Calculated properties

Within DFT (r2SCAN), PdLu6Ge2Si8 (#25) is found to have a net magnetic moment μ of 0.00 μ_B/atom.